Crystal & Space group & Case & Theory & Remark & Result & measured \\
\hline
Tl2Al2SSe3 & P3m1, trigonal & -2.4% uniaxial strain along [1-100] & PBE+D3(BJ) & - & avg. transverse strain ε_T 0.619 % & - \\
Ta4CN & P31m & - & PET-MAD-S 1.6 (machine-learned potential) & - & G_VRH 128.0 GPa; Young's modulus (Voigt–Reuss–Hill average) 328.6 GPa; energy difference ΔE with respect to the P312 ordered configuration -5.577 meV per atom; Poisson's ratio (Hill) 0.284; longitudinal sound speed in the polycrystalline material 5.260 km s⁻¹; speed of sound (shear waves, polycrystal) 2.888 km s⁻¹ & - \\
intermetallic TaCo4Al & P-3m1, trigonal & spins alternating (11-20) planes & DFT-LDA & doubtful: it includes the strain energy of another functional's geometry & energy relative to the ferromagnetically initialized state -5.50 meV per Co atom & - \\
InAlBN3 & P3m1, trigonal & - & DFT-LDA & - & computed minimum direct band gap 1.172 eV & - \\
KInTe2 (potassium indium telluride) & I4/mcm, tetragonal & - & PET-MAD-S 1.6 (machine-learned potential) & - & lowest optical phonon frequency at Γ (imaginary shown as negative) 49.69 cm⁻¹ & - \\
HfO2 (hafnium oxide) & P-3m1, trigonal & - & r2SCAN+rVV10 & - & formation energy from the elements -3.7 eV/atom & HfO2 (monoclinic, P21/c): formation enthalpy -1144.7 kJ/mol (298 K) \\
intermetallic ZrMnSn2 & Pmm2, orthorhombic & spins ferromagnetic & GGA-PBE & - & computed bandgap energy 0.0 eV & - \\
β-tin-type InSb & - & - & r²SCAN & - & density 7.121 g/cc; mean nearest-neighbour distance 3.035 Å; a-axis lattice constant 5.853 Å; lattice constant c 3.221 Å; average distance from the In site to its 6 nearest neighbors 3.097 Å & InSb (zincblende, F-43m): density 5780 kg/m³ (298 K) \\